Calculations on AgNiCu2 [Pmm2] with PBEsol yield a lowest optical-branch frequency at the BZ center (negative for an imaginary mode) of 121.7 cm^-1, a dimensionless electron–phonon coupling λel-ph of 0.093 and a 300 K electron mean free path of 32.22 nm. Calculations on SrRh2As2 [I4/mmm, #139] (+2.4% [001] uniaxial strain) with PBEsol yield a lowest optical-branch frequency at the BZ center (negative for an imaginary mode) of 95.22 cm^-1. Calculations on Mg2SnPbS2Se2 [Cm, #8] (+2% [001] uniaxial strain, lateral dimensions fixed) with r²SCAN yield a lowest optical-branch frequency at the BZ center (negative for an imaginary mode) of 33.11 cm^-1, an orientationally averaged electronic relative permittivity εr,∞ of 8.804 and a long-wavelength index of refraction (isotropic average) of 2.967. With SevenNet-0 (machine-learned potential), we obtain for BaNi2Ti2O7 [I4/mmm, #139] (remark: not the ground state) a lowest optical-branch frequency at the BZ center (negative for an imaginary mode) of -225.9 cm^-1.